Simulation summary

SnBi₃AsS₇ (Cm) was studied in DFT (r2SCAN) (remark: doubtful: it includes the strain energy of another functional's geometry), where its ΔH_mix relative to SnBi₄S₇ (Cm) and SnAs₄S₇ (Cm) equals 18.66 meV per atom.